Formula	Space group	Theory	Plasma frequency [eV]	vF,rms [×10⁵ m/s]	ρ0λ product [×10⁻¹⁶ Ω m²]	Smallest intraband plasma frequency [eV]	Maximum Drude plasma frequency [eV]	ρλ along the most favorable axis [×10⁻¹⁶ Ω m²]
CoFe7	Pmmm, No. 47	r2SCAN meta-GGA	6.08	5.24	9.20	5.95	6.15	7.59
V3LiI8	R-3m, No. 166	r2SCAN+U+rVV10	0.52	0.87	166	0.51	0.54	157